Simulation summary

CaYbAsCl (R3m) | r²SCAN+rVV10 | Vzz(Ca) 1.64 ×10²¹ V/m² | EFG asymmetry parameter η at the Ca site 0.00 | Ca quadrupolar coupling constant CQ (absolute value) 1.61 MHz | frequency of the uppermost Ca NQR line 0.346 MHz | Vzz(As) 4.55 ×10²¹ V/m² | EFG asymmetry parameter η at the As site 0.00
rubidium sodium lithium iodide Rb3Na2LiI6 (C2/m, #12) | r²SCAN+rVV10 | Vzz(Na) 0.181 ×10²¹ V/m² | EFG asymmetry parameter η at the Na site 0.26 | Na quadrupolar coupling constant CQ (absolute value) 0.455 MHz | frequency of the uppermost Na NQR line 0.230 MHz | Vzz(Li) 0.019 ×10²¹ V/m² | EFG asymmetry parameter η at the Li site 0.20
KVP4O12 (C2/m) | r²SCAN+U | Vzz(K) -0.99 ×10²¹ V/m² | EFG asymmetry parameter η at the K site 0.99 | K quadrupolar coupling constant CQ (absolute value) 1.44 MHz | frequency of the uppermost K NQR line 0.829 MHz | Vzz(V) -8.02 ×10²¹ V/m² | EFG asymmetry parameter η at the V site 0.23
La2Pt5Al3 intermetallic (Ibam, #72) | DFT (r2SCAN) | Vzz(La) 4.51 ×10²¹ V/m² | EFG asymmetry parameter η at the La site 0.64 | La quadrupolar coupling constant CQ (absolute value) 22.5 MHz | frequency of the uppermost La NQR line 4.61 MHz
Y5PdIn4 (P4/mmm) | DFT (r2SCAN) | Vzz(Pd) 2.48 ×10²¹ V/m² | EFG asymmetry parameter η at the Pd site 0.00 | Pd quadrupolar coupling constant CQ (absolute value) 39.6 MHz | frequency of the uppermost Pd NQR line 11.9 MHz
La3In2Ga4 (C2/m) | DFT (r2SCAN) | Vzz(In) 0.71 ×10²¹ V/m² | EFG asymmetry parameter η at the In site 0.42 | In quadrupolar coupling constant CQ (absolute value) 13.3 MHz | frequency of the uppermost In NQR line 2.19 MHz
nickel gallium sulfide Ni9Ga2S2 (I-4m2, #119) | DFT (r2SCAN) | Vzz(Ga) -0.51 ×10²¹ V/m² | EFG asymmetry parameter η at the Ga site 0.25 | Ga quadrupolar coupling constant CQ (absolute value) 2.10 MHz | frequency of the uppermost Ga NQR line 1.06 MHz | Vzz(S) -2.02 ×10²¹ V/m² | EFG asymmetry parameter η at the S site 0.86
Pb8MnSi6O21 (R-3c) | r²SCAN+U | Vzz(Mn) -3.26 ×10²¹ V/m² | EFG asymmetry parameter η at the Mn site 0.00 | Mn quadrupolar coupling constant CQ (absolute value) 26.0 MHz | frequency of the uppermost Mn NQR line 7.79 MHz | Vzz(Si) 2.25 ×10²¹ V/m² | EFG asymmetry parameter η at the Si site 0.35
Sr2MgAu4Ga3 intermetallic (P-4m2, #115) | DFT (r2SCAN) | Vzz(Sr) 1.64 ×10²¹ V/m² | EFG asymmetry parameter η at the Sr site 0.17 | Sr quadrupolar coupling constant CQ (absolute value) 12.1 MHz | frequency of the uppermost Sr NQR line 2.01 MHz | Vzz(Mg) 0.47 ×10²¹ V/m² | EFG asymmetry parameter η at the Mg site 0.00
VFeCoIr intermetallic (Pmmm, #47) | DFT (r2SCAN) | Vzz(Co) 2.55 ×10²¹ V/m² | EFG asymmetry parameter η at the Co site 0.29 | Co quadrupolar coupling constant CQ (absolute value) 25.9 MHz | frequency of the uppermost Co NQR line 5.50 MHz
La4PtTeSe2 (P2/m, #10) | r²SCAN+rVV10 | Vzz(Te) 2.27 ×10²¹ V/m² | EFG asymmetry parameter η at the Te site 0.15
V2FePt (P4/mmm) | DFT (r2SCAN) | Vzz(V) 1.04 ×10²¹ V/m² | EFG asymmetry parameter η at the V site 0.00 | V quadrupolar coupling constant CQ (absolute value) 1.31 MHz | frequency of the uppermost V NQR line 0.280 MHz | Vzz(Fe) 1.21 ×10²¹ V/m² | EFG asymmetry parameter η at the Fe site 0.00
silver cobalt palladium oxide AgCoPdO4 (Imma, #74) | r²SCAN+U | Vzz(Ag) -5.47 ×10²¹ V/m² | EFG asymmetry parameter η at the Ag site 0.77 | Vzz(Co) 2.11 ×10²¹ V/m² | EFG asymmetry parameter η at the Co site 0.27 | Co quadrupolar coupling constant CQ (absolute value) 21.4 MHz | frequency of the uppermost Co NQR line 4.55 MHz
Pr2MgPtO6 (P21/c) | DFT (r2SCAN) | Vzz(Mg) -0.21 ×10²¹ V/m² | EFG asymmetry parameter η at the Mg site 0.55 | Mg quadrupolar coupling constant CQ (absolute value) 0.987 MHz | frequency of the uppermost Mg NQR line 0.281 MHz
francium copper magnesium selenide FrCuMgSe2 (Cmme, #67) | r²SCAN+rVV10 | Vzz(Fr) 6.22 ×10²¹ V/m² | EFG asymmetry parameter η at the Fr site 0.77 | Vzz(Cu) -9.57 ×10²¹ V/m² | EFG asymmetry parameter η at the Cu site 0.37 | Cu quadrupolar coupling constant CQ (absolute value) 50.9 MHz | frequency of the uppermost Cu NQR line 26.0 MHz
barium iron plutonium nitride BaFePu2N4 (Cmcm, #63) | DFT (r2SCAN) | Vzz(Ba) 11.6 ×10²¹ V/m² | EFG asymmetry parameter η at the Ba site 0.68 | Ba quadrupolar coupling constant CQ (absolute value) 66.2 MHz | frequency of the uppermost Ba NQR line 35.5 MHz | Vzz(Fe) -6.95 ×10²¹ V/m² | EFG asymmetry parameter η at the Fe site 0.63
rubidium tin oxide Rb4SnO4 (P-1, #2) | DFT (r2SCAN) | Vzz(Sn) -3.39 ×10²¹ V/m² | EFG asymmetry parameter η at the Sn site 0.73
RuRhPd2 intermetallic (R3m, #160) | DFT (r2SCAN) | Vzz(Ru) 3.06 ×10²¹ V/m² | EFG asymmetry parameter η at the Ru site 0.00 | Ru quadrupolar coupling constant CQ (absolute value) 34.1 MHz | frequency of the uppermost Ru NQR line 10.2 MHz | Vzz(Rh) 3.69 ×10²¹ V/m² | EFG asymmetry parameter η at the Rh site 0.00
PdTeCl2 (P-1) | r²SCAN+rVV10 | Vzz(Te) 58.5 ×10²¹ V/m² | EFG asymmetry parameter η at the Te site 0.26
calcium manganese rhodium antimonide Ca2MnRh4Sb3 (P-4m2, #115) | DFT (r2SCAN) | Vzz(Ca) 0.81 ×10²¹ V/m² | EFG asymmetry parameter η at the Ca site 0.36 | Ca quadrupolar coupling constant CQ (absolute value) 0.795 MHz | frequency of the uppermost Ca NQR line 0.168 MHz | Vzz(Mn) 2.00 ×10²¹ V/m² | EFG asymmetry parameter η at the Mn site 0.00
CsAgCoCl4 (P21/m) | r²SCAN+U+rVV10 | Vzz(Co) -0.23 ×10²¹ V/m² | EFG asymmetry parameter η at the Co site 0.08 | Co quadrupolar coupling constant CQ (absolute value) 2.34 MHz | frequency of the uppermost Co NQR line 0.501 MHz
Y3Si2S8At (C2/c, #15) | DFT (r2SCAN) | Vzz(Si) -1.10 ×10²¹ V/m² | EFG asymmetry parameter η at the Si site 0.29 | Vzz(At) -55.8 ×10²¹ V/m² | EFG asymmetry parameter η at the At site 0.19
Y4SnTe3 (Cmmm) | r²SCAN+rVV10 | Vzz(Sn) 0.75 ×10²¹ V/m² | EFG asymmetry parameter η at the Sn site 0.99
ordered KCaAs0.5P0.5 (P4mm, #99) | r²SCAN+rVV10 | Vzz(Ca) 2.09 ×10²¹ V/m² | EFG asymmetry parameter η at the Ca site 0.39 | Ca quadrupolar coupling constant CQ (absolute value) 2.06 MHz | frequency of the uppermost Ca NQR line 0.435 MHz | Vzz(As) 3.49 ×10²¹ V/m² | EFG asymmetry parameter η at the As site 0.00
Y2Co3 intermetallic (Cmce, #64) | DFT (r2SCAN) | Vzz(Y) -3.04 ×10²¹ V/m² | EFG asymmetry parameter η at the Y site 0.20
Ca6In2ON (Fm-3m, #225) | DFT (r2SCAN) | Vzz(N) 0.00 ×10²¹ V/m²
LiIn2GaI4 (P2/m) | r²SCAN+rVV10 | Vzz(Li) 0.008 ×10²¹ V/m² | EFG asymmetry parameter η at the Li site 0.49 | Li quadrupolar coupling constant CQ (absolute value) 0.0078 MHz | frequency of the uppermost Li NQR line 0.004 MHz | Vzz(Ga) 0.44 ×10²¹ V/m² | EFG asymmetry parameter η at the Ga site 0.80
zirconium niobium molybdenum carbide Zr2NbMoC4 (R3m, #160) | DFT (r2SCAN) | Vzz(Nb) 0.55 ×10²¹ V/m² | EFG asymmetry parameter η at the Nb site 0.00 | Nb quadrupolar coupling constant CQ (absolute value) 4.25 MHz | frequency of the uppermost Nb NQR line 0.709 MHz | Vzz(Mo) -4.98 ×10²¹ V/m² | EFG asymmetry parameter η at the Mo site 0.00
Sc2TaMn5B2 (P4/mbm) | DFT (r2SCAN) | Vzz(Sc) -0.34 ×10²¹ V/m² | EFG asymmetry parameter η at the Sc site 0.62 | Sc quadrupolar coupling constant CQ (absolute value) 1.80 MHz | frequency of the uppermost Sc NQR line 0.370 MHz | Vzz(Ta) -8.26 ×10²¹ V/m² | EFG asymmetry parameter η at the Ta site 0.00
NiCu2Au2 intermetallic (C2/m, #12) | DFT (r2SCAN) | Vzz(Ni) -1.58 ×10²¹ V/m² | EFG asymmetry parameter η at the Ni site 0.95 | Ni quadrupolar coupling constant CQ (absolute value) 6.19 MHz | frequency of the uppermost Ni NQR line 3.53 MHz | Vzz(Cu) -0.65 ×10²¹ V/m² | EFG asymmetry parameter η at the Cu site 0.95
magnesium ruthenium oxide MgRuO4 (P2/c, #13) | DFT (r2SCAN) | Vzz(Mg) 0.72 ×10²¹ V/m² | EFG asymmetry parameter η at the Mg site 0.67 | Mg quadrupolar coupling constant CQ (absolute value) 3.48 MHz | frequency of the uppermost Mg NQR line 0.972 MHz | Vzz(Ru) -10.9 ×10²¹ V/m² | EFG asymmetry parameter η at the Ru site 0.89
CuPdOSe (P4/nmm, #129) | DFT (r2SCAN) | Vzz(Cu) -5.05 ×10²¹ V/m² | EFG asymmetry parameter η at the Cu site 0.00 | Cu quadrupolar coupling constant CQ (absolute value) 26.9 MHz | frequency of the uppermost Cu NQR line 13.4 MHz | Vzz(O) 16.8 ×10²¹ V/m² | EFG asymmetry parameter η at the O site 0.00